DFT results

compound; symmetry; case; theory; result
YTiN; P-3, no. 147; -; DFT-r2SCAN; "D_calc 5.01 g/cm3; E_compound − E_competing phases 84 meV/atom; E_coh per atom 5.83 eV/atom; DOS at E_F 0.57 per eV per atom"
Mg4Hf3V2N9; C2/m, no. 12; double counting: fixed, bands: pbesol, kelvin: 600; PBEsol+DMFT at 600 K with a fixed double counting; magnetic-ion share of the DMFT DOS at the gap edge where that share is smaller (0 if gapless or if a wide band sets the gap) 0.00 %
CrB-type MnB; -; -; DFT-r2SCAN; "modulus of rigidity 197 GPa; elastic modulus 469 GPa"
HfTi2O6; Pbcn, no. 60; no spin; r2SCAN+rVV10; atomic volume 10.4 Å³ per atom